- corundum (alumina), complex formed by Zn replacing Al and Mg replacing Al (ZnAl–MgAl), lowest-energy configuration for each charge state: HSE06 hybrid DFT (remark: the supercell may bias an open shell's anisotropy; not checked against measurements) change in formation energy per unit tensile biaxial strain in the (001) plane for charge state +1 with the Fermi level at the valence band maximum -210 meV/%, minimum ∂E_form/∂ε over orientations, uniaxial tension along [100] with lateral relaxation, charge state +1, Fermi level at E_v -88 meV/%, maximum strain derivative of the defect formation energy over orientations, uniaxial tension along [100], charge state +1, Fermi level at the VBM -58 meV/%